Computed values

Compound & Symmetry & Method & Electron effective mass [m₀] \\
\hline
Mn1 O2 Rb1 & P$\bar{1}$ & r2SCAN+U & 2.30 \\
Ca1 Li2 Se4 Si1 & I$\bar{4}$2m & r2SCAN & 0.43 \\
Bi1 F5 Mg1 & P2$_1$/c & r2SCAN & 0.93 \\
Ca3MgSn2 & Ibam & r2SCAN & 0.40 \\